Computed values

Calculations on tetragonal intermetallic VFe5 (P4/mmm, tetragonal) with r²SCAN yield a plasma frequency of 4.42 eV, a rms Fermi velocity of 4.22 ×10⁵ m/s, a resistivity times mean free path of 11.8 ×10⁻¹⁶ Ω m², a lowest plasma frequency of 4.35 eV, a highest plasma frequency of 4.56 eV and a resistivity times mean free path along best axis of 10.9 ×10⁻¹⁶ Ω m².
Calculations on AcAg2Ge2 (I4/mmm) with r²SCAN yield a plasma frequency of 4.41 eV, a rms Fermi velocity of 8.01 ×10⁵ m/s, a resistivity times mean free path of 21.0 ×10⁻¹⁶ Ω m², a lowest plasma frequency of 4.31 eV, a highest plasma frequency of 4.46 eV and a resistivity times mean free path along best axis of 19.4 ×10⁻¹⁶ Ω m².
Calculations on orthorhombic intermetallic YMgAl3 (Cmcm, orthorhombic) with r²SCAN yield a plasma frequency of 4.01 eV, a rms Fermi velocity of 6.73 ×10⁵ m/s, a resistivity times mean free path of 22.3 ×10⁻¹⁶ Ω m², a lowest plasma frequency of 1.90 eV, a highest plasma frequency of 5.77 eV and a resistivity times mean free path along best axis of 11.3 ×10⁻¹⁶ Ω m².
Calculations on cubic intermetallic CaYCuGa (F-43m, cubic) with r²SCAN yield a plasma frequency of 4.78 eV, a rms Fermi velocity of 5.76 ×10⁵ m/s and a resistivity times mean free path of 13.3 ×10⁻¹⁶ Ω m².
With r²SCAN, we obtain for MnNi2Ir (I-4m2) a plasma frequency of 3.45 eV, a rms Fermi velocity of 2.83 ×10⁵ m/s, a resistivity times mean free path of 12.8 ×10⁻¹⁶ Ω m², a lowest plasma frequency of 2.65 eV, a highest plasma frequency of 3.78 eV and a resistivity times mean free path along best axis of 11.0 ×10⁻¹⁶ Ω m².
With r²SCAN, we obtain for monoclinic intermetallic Fe6Zn2Ga (C2/m, monoclinic) a plasma frequency of 5.29 eV, a rms Fermi velocity of 5.14 ×10⁵ m/s, a resistivity times mean free path of 11.7 ×10⁻¹⁶ Ω m², a lowest plasma frequency of 4.72 eV, a highest plasma frequency of 5.78 eV and a resistivity times mean free path along best axis of 10.5 ×10⁻¹⁶ Ω m².
With r²SCAN, we obtain for tetragonal La2CoPt3As4 (lanthanum cobalt platinum arsenide) (P-4m2, tetragonal) a plasma frequency of 3.18 eV, a rms Fermi velocity of 5.91 ×10⁵ m/s, a resistivity times mean free path of 30.9 ×10⁻¹⁶ Ω m², a lowest plasma frequency of 2.23 eV, a highest plasma frequency of 3.56 eV and a resistivity times mean free path along best axis of 24.6 ×10⁻¹⁶ Ω m².
Calculations on tetragonal W2AlSi (tungsten aluminum silicide) (P4mm, tetragonal) with r²SCAN yield a plasma frequency of 3.88 eV, a rms Fermi velocity of 5.62 ×10⁵ m/s, a resistivity times mean free path of 19.6 ×10⁻¹⁶ Ω m², a lowest plasma frequency of 2.06 eV, a highest plasma frequency of 4.52 eV and a resistivity times mean free path along best axis of 14.7 ×10⁻¹⁶ Ω m².
With r²SCAN+rVV10, we obtain for monoclinic Ta2RhSe6 (tantalum rhodium selenide) (C2/m, monoclinic) a plasma frequency of 2.11 eV, a rms Fermi velocity of 3.52 ×10⁵ m/s, a resistivity times mean free path of 46.1 ×10⁻¹⁶ Ω m², a lowest plasma frequency of 0.69 eV, a highest plasma frequency of 3.37 eV and a resistivity times mean free path along best axis of 20.6 ×10⁻¹⁶ Ω m².
Calculations on Ti2MnAl (P4/mmm) with r²SCAN yield a plasma frequency of 2.39 eV, a rms Fermi velocity of 3.12 ×10⁵ m/s, a resistivity times mean free path of 30.7 ×10⁻¹⁶ Ω m², a lowest plasma frequency of 2.38 eV, a highest plasma frequency of 2.42 eV and a resistivity times mean free path along best axis of 26.2 ×10⁻¹⁶ Ω m².
Calculations on hexagonal Ni12Pd2Si7 (nickel palladium silicide) (P-6, hexagonal) with r²SCAN yield a plasma frequency of 4.06 eV, a rms Fermi velocity of 4.66 ×10⁵ m/s, a resistivity times mean free path of 14.3 ×10⁻¹⁶ Ω m², a lowest plasma frequency of 3.57 eV, a highest plasma frequency of 4.89 eV and a resistivity times mean free path along best axis of 9.13 ×10⁻¹⁶ Ω m².
Calculations on orthorhombic intermetallic Y2Pd3Sn5 (Cmc21, orthorhombic) with r²SCAN yield a plasma frequency of 2.25 eV, a rms Fermi velocity of 3.09 ×10⁵ m/s, a resistivity times mean free path of 34.9 ×10⁻¹⁶ Ω m², a lowest plasma frequency of 1.56 eV, a highest plasma frequency of 2.64 eV and a resistivity times mean free path along best axis of 28.1 ×10⁻¹⁶ Ω m².
Calculations on Sr2FeRhO6 (R-3) with r²SCAN+U yield a plasma frequency of 2.24 eV, a rms Fermi velocity of 2.82 ×10⁵ m/s, a resistivity times mean free path of 29.9 ×10⁻¹⁶ Ω m², a lowest plasma frequency of 2.23 eV, a highest plasma frequency of 2.25 eV and a resistivity times mean free path along best axis of 29.5 ×10⁻¹⁶ Ω m².
With r²SCAN, we obtain for tetragonal intermetallic UCoGa5 (P4/mmm, tetragonal) a plasma frequency of 3.11 eV, a rms Fermi velocity of 3.62 ×10⁵ m/s, a resistivity times mean free path of 20.2 ×10⁻¹⁶ Ω m², a lowest plasma frequency of 2.87 eV, a highest plasma frequency of 3.22 eV and a resistivity times mean free path along best axis of 19.9 ×10⁻¹⁶ Ω m².
With r²SCAN+rVV10, we obtain for In3Bi (P4/mmm) a plasma frequency of 7.89 eV, a rms Fermi velocity of 11.3 ×10⁵ m/s, a resistivity times mean free path of 9.51 ×10⁻¹⁶ Ω m², a lowest plasma frequency of 7.84 eV, a highest plasma frequency of 8.01 eV and a resistivity times mean free path along best axis of 9.36 ×10⁻¹⁶ Ω m².
Calculations on hexagonal ErFe6Ge6 (erbium iron germanide) (P6/mmm, hexagonal) with r²SCAN yield a plasma frequency of 2.37 eV, a rms Fermi velocity of 2.75 ×10⁵ m/s, a resistivity times mean free path of 25.5 ×10⁻¹⁶ Ω m², a lowest plasma frequency of 2.25 eV, a highest plasma frequency of 2.60 eV and a resistivity times mean free path along best axis of 23.1 ×10⁻¹⁶ Ω m².
Calculations on orthorhombic intermetallic Ti6Ru5Ga (Immm, orthorhombic) with r²SCAN yield a plasma frequency of 2.83 eV, a rms Fermi velocity of 3.88 ×10⁵ m/s, a resistivity times mean free path of 24.8 ×10⁻¹⁶ Ω m², a lowest plasma frequency of 2.33 eV, a highest plasma frequency of 3.10 eV and a resistivity times mean free path along best axis of 21.1 ×10⁻¹⁶ Ω m².
With r²SCAN, we obtain for orthorhombic intermetallic La3NiPt3 (Imm2, orthorhombic) a plasma frequency of 3.23 eV, a rms Fermi velocity of 3.55 ×10⁵ m/s, a resistivity times mean free path of 18.5 ×10⁻¹⁶ Ω m², a lowest plasma frequency of 2.17 eV, a highest plasma frequency of 3.67 eV and a resistivity times mean free path along best axis of 15.0 ×10⁻¹⁶ Ω m².
With r²SCAN, we obtain for tetragonal Ca2GeP3Rh4 (P-4m2, tetragonal) a plasma frequency of 3.81 eV, a rms Fermi velocity of 5.03 ×10⁵ m/s, a resistivity times mean free path of 17.8 ×10⁻¹⁶ Ω m², a lowest plasma frequency of 2.20 eV, a highest plasma frequency of 4.40 eV and a resistivity times mean free path along best axis of 13.3 ×10⁻¹⁶ Ω m².
With r²SCAN, we obtain for orthorhombic intermetallic Ca3PtCu (Pmmn, orthorhombic) a plasma frequency of 3.92 eV, a rms Fermi velocity of 5.49 ×10⁵ m/s, a resistivity times mean free path of 18.4 ×10⁻¹⁶ Ω m², a lowest plasma frequency of 3.00 eV, a highest plasma frequency of 4.69 eV and a resistivity times mean free path along best axis of 13.3 ×10⁻¹⁶ Ω m².
Calculations on tetragonal intermetallic HfNbCu2Sn4 (P4mm, tetragonal) with r²SCAN yield a plasma frequency of 2.59 eV, a rms Fermi velocity of 4.66 ×10⁵ m/s, a resistivity times mean free path of 36.6 ×10⁻¹⁶ Ω m², a lowest plasma frequency of 1.80 eV, a highest plasma frequency of 2.91 eV and a resistivity times mean free path along best axis of 29.5 ×10⁻¹⁶ Ω m².
Calculations on monoclinic Ce5AmN6 (cerium americium nitride) (C2/m, monoclinic) with r²SCAN yield a plasma frequency of 1.39 eV, a rms Fermi velocity of 1.23 ×10⁵ m/s, a resistivity times mean free path of 34.9 ×10⁻¹⁶ Ω m², a lowest plasma frequency of 0.93 eV, a highest plasma frequency of 1.58 eV and a resistivity times mean free path along best axis of 27.6 ×10⁻¹⁶ Ω m².
Calculations on Y3HfRh4 (P4/mmm) with r²SCAN yield a plasma frequency of 4.31 eV, a rms Fermi velocity of 5.23 ×10⁵ m/s, a resistivity times mean free path of 15.3 ×10⁻¹⁶ Ω m², a lowest plasma frequency of 3.74 eV, a highest plasma frequency of 5.26 eV and a resistivity times mean free path along best axis of 11.4 ×10⁻¹⁶ Ω m².
Calculations on orthorhombic intermetallic Ti5TaCo6 (Immm, orthorhombic) with r²SCAN yield a plasma frequency of 3.71 eV, a rms Fermi velocity of 3.37 ×10⁵ m/s, a resistivity times mean free path of 13.2 ×10⁻¹⁶ Ω m², a lowest plasma frequency of 3.53 eV, a highest plasma frequency of 3.93 eV and a resistivity times mean free path along best axis of 12.0 ×10⁻¹⁶ Ω m².
With r²SCAN, we obtain for LaMgAl (P63mc) a plasma frequency of 1.54 eV, a rms Fermi velocity of 3.94 ×10⁵ m/s, a resistivity times mean free path of 86.1 ×10⁻¹⁶ Ω m², a lowest plasma frequency of 0.95 eV, a highest plasma frequency of 1.76 eV and a resistivity times mean free path along best axis of 68.2 ×10⁻¹⁶ Ω m².
Calculations on LiPdH (P4/mmm) with r²SCAN yield a plasma frequency of 5.86 eV, a rms Fermi velocity of 9.75 ×10⁵ m/s, a resistivity times mean free path of 14.8 ×10⁻¹⁶ Ω m², a lowest plasma frequency of 5.45 eV, a highest plasma frequency of 6.06 eV and a resistivity times mean free path along best axis of 14.6 ×10⁻¹⁶ Ω m².
With r²SCAN, we obtain for tetragonal AsNi2PRh2 (P4mm, tetragonal) a plasma frequency of 3.34 eV, a rms Fermi velocity of 6.46 ×10⁵ m/s, a resistivity times mean free path of 29.7 ×10⁻¹⁶ Ω m², a lowest plasma frequency of 2.94 eV, a highest plasma frequency of 3.52 eV and a resistivity times mean free path along best axis of 27.1 ×10⁻¹⁶ Ω m².
With r²SCAN, we obtain for VCu6Zn5 (Cmmm) a plasma frequency of 3.57 eV, a rms Fermi velocity of 4.72 ×10⁵ m/s, a resistivity times mean free path of 20.1 ×10⁻¹⁶ Ω m², a lowest plasma frequency of 3.37 eV, a highest plasma frequency of 3.73 eV and a resistivity times mean free path along best axis of 17.5 ×10⁻¹⁶ Ω m².
Calculations on monoclinic intermetallic CaY3Ir (P21/m, monoclinic) with r²SCAN yield a plasma frequency of 1.89 eV, a rms Fermi velocity of 2.23 ×10⁵ m/s, a resistivity times mean free path of 34.2 ×10⁻¹⁶ Ω m², a lowest plasma frequency of 1.52 eV, a highest plasma frequency of 2.17 eV and a resistivity times mean free path along best axis of 26.6 ×10⁻¹⁶ Ω m².
With r²SCAN+rVV10, we obtain for AuGeTe (P1) a plasma frequency of 0.37 eV, a rms Fermi velocity of 2.29 ×10⁵ m/s, a resistivity times mean free path of 897 ×10⁻¹⁶ Ω m², a lowest plasma frequency of 0.27 eV, a highest plasma frequency of 0.47 eV and a resistivity times mean free path along best axis of 575 ×10⁻¹⁶ Ω m².
With r²SCAN, we obtain for monoclinic intermetallic CoRh3Pt2 (C2/m, monoclinic) a plasma frequency of 4.89 eV, a rms Fermi velocity of 3.32 ×10⁵ m/s, a resistivity times mean free path of 7.69 ×10⁻¹⁶ Ω m², a lowest plasma frequency of 2.32 eV, a highest plasma frequency of 6.47 eV and a resistivity times mean free path along best axis of 4.62 ×10⁻¹⁶ Ω m².
Calculations on HfNiB3 (Cmcm) with r²SCAN yield a plasma frequency of 2.89 eV, a rms Fermi velocity of 3.34 ×10⁵ m/s, a resistivity times mean free path of 21.7 ×10⁻¹⁶ Ω m², a lowest plasma frequency of 2.39 eV, a highest plasma frequency of 3.42 eV and a resistivity times mean free path along best axis of 15.3 ×10⁻¹⁶ Ω m².